GGA-PBEsol predicts that an Y-on-Ag substitution in AgTi2 (I4/mmm) (1 in 9) has a DOS near EF (about ±0.4 eV) of 0.944 states/eV per atom.
GGA-PBEsol predicts that the Cs2GeI4 (100) surface (I4/mmm) (8.7 Å film) has a surface energy per unit area of 0.15 J/m^2.
r²SCAN gives Fe substituting for Ir in MgIrP (P21/c) (1 in 8) a DOS near EF (about ±0.4 eV) of 0.278 states/eV per atom.
BEEF-vdW predicts that a Ta-on-Ca substitution in Al2Ca2O5 (Ima2) (1 in 8) (remark: doubtful: it includes the strain energy of another functional's geometry) has an energy of substitution of 6.50 eV.
GGA-PBEsol gives a neutral missing Ni atom (next to 2 Ir, 2 Ni and 6 Si) in Ni5Ir3Si8 (Cm) (32-atom cell, from the pure elements) a formation enthalpy of 2.31 eV.
GGA-PBEsol gives a neutral Pt interstitial in Y3PtAuAgIn3 (P3) (27-atom cell, from the pure elements) a formation enthalpy of 1.18 eV.
r²SCAN predicts that the Bi2AlGa (110) surface (I-42d) (6.7 Å film) has an average distance from each atom to its closest neighbor of 2.750 angstrom, a vertical distance between the film's topmost and bottommost nuclei of 5.046 angstrom and a shortest interatomic distance d_min of 2.740 angstrom.
r²SCAN predicts that an In-on-Ga substitution in GaCrV6 (Pm-3) (1 in 4) has a length of lattice vector a of 4.738 angstrom, a mean dopant–neighbour distance over the 12 closest atoms of 2.723 angstrom and a change in cell volume per atom of 1.537 %.
GGA-PBEsol predicts that a neutral missing K atom in MnK2Se2 (Ibam) (30-atom cell) (remark: not the ground state) has a total magnetic moment per cell of 29 Bohr magnetons and a maximum spin magnetic moment on a single atom of 4.170 Bohr magnetons.
GGA-PBEsol predicts that the (10-10) surface of Pd2AgZn6 (P-62m) (12.8 Å film) has a DOS near EF (about ±0.2 eV) of 0.313 states/eV per atom.
HSEsol predicts that a neutral missing vanadium atom in VTaO5 (P4/nmm) (28-atom cell) has a theoretical gap between the highest occupied and lowest unoccupied levels of 1.265 eV, a total magnetic moment per cell of 5 Bohr magnetons and a maximum spin magnetic moment on a single atom of 0.990 Bohr magnetons.
GGA-PBEsol gives Co5Y (P6/mmm) a net magnetization of 1.14 Bohr magnetons per atom. Experiment gives it a saturation moment per atom of 1.37 μB (CaCu5 type, 1.4 K).
HSE predicts that MgLi3O (R-3m) has a theoretical band gap of 0.00 eV.
r²SCAN predicts that the Th2Ge (101) surface (I4/mcm) (4.6 Å film) has a workfunction of 3.27 eV.
SCAN gives a W-on-Zr substitution in PdTiZr (P4/nmm) (1 in 8) a DOS near EF (about ±0.4 eV) of 0.798 states/eV per atom.
r²SCAN+SOC gives a Sn-on-Al substitution (site 1 of 4) in Al8CaSr3 (P3m1) (1 in 24) a DOS near EF (about ±0.4 eV) of 0.457 states/eV per atom.
PBEsol+DMFT predicts that Mn substituting for Nb in Zr2NbSi2 (P4/mbm) (1 in 6) has a largest screened d-shell local moment in the paramagnetic phase of 3.270 Bohr magnetons and a maximum instantaneous local moment of a d shell of 3.496 Bohr magnetons.
GGA-PBEsol gives GaAlIn3P2As3 (Pm) (remark: doubtful: the gap is so narrow that the bands may be inverted) a mh* (harmonic average over directions) of 0.070 m_0.
optB86b-vdW gives Mo2TaCN2 (P-6m2) a DOS near EF (about ±0.4 eV) of 0.313 states/eV per atom.
r²SCAN gives AgAuCdO4 (P-1) (remark: doubtful) a mh* (harmonic average over directions) of 2.548 m_0.
HSE gives Sc2SiS (R-3m) a theoretical band gap of 0.00 eV.
GGA-PBEsol gives the Zn2Au4YMg (11-20) surface (R-3m) (4.5 Å film) (remark: doubtful) a DOS near EF (about ±0.2 eV) of 0.487 states/eV per atom.
r²SCAN predicts that the AuPt2Hf (110) surface (P4/mmm) (9.7 Å film) has a surface energy per unit area of 1.40 J/m^2.
SevenNet-l3i5 (machine-learned potential) gives a neutral missing Mo atom (8-fold site) in MoTi (Pmmn) (32-atom cell, Ti-rich) a formation enthalpy of 1.92 eV.
r²SCAN predicts that the (100) surface of MgPt5Pd2 (I4/mmm) (5.8 Å film) has a workfunction of 5.11 eV.
r²SCAN gives Ta substituting for Nb in NbSn5 (Pmma) (1 in 4) an energy of substitution of 0.53 eV.
BEEF-vdW predicts that a Te-on-Se substitution (site 2 of 5) in Mo2Nb2S3Se5 (P3m1) (1 in 15) (remark: doubtful: it includes the strain energy of another functional's geometry) has an energy of substitution of 0.58 eV.
HSE gives the Au5PdCa6 (010) surface (Cmmm) (22.6 Å film) a workfunction of 2.87 eV.
PET-OMat-S (machine-learned potential) predicts that ZrSe2 (Pca21) has an E_f of -1.21 eV/atom.
HSE gives an Ag-on-Pt substitution in PdPt6CaSr2B2 (C2/m) (1 in 18) (remark: doubtful: it includes the strain energy of another functional's geometry) an energy of substitution of 1.66 eV.
DFT-LDA gives a neutral U-on-Fe antisite (site 1 of 2) in Al4Fe8U (C2/m) (26-atom cell) (remark: doubtful) a DOS near EF (about ±0.4 eV) of 1.267 states/eV per atom, a spin polarization near the Fermi level of -22.70 %, a total magnetic moment per cell of 12.55 Bohr magnetons and a maximum spin magnetic moment on a single atom of 1.792 Bohr magnetons.
SG4 predicts that ZnPdLa3 (C2/m) has a theoretical band gap of 0.00 eV.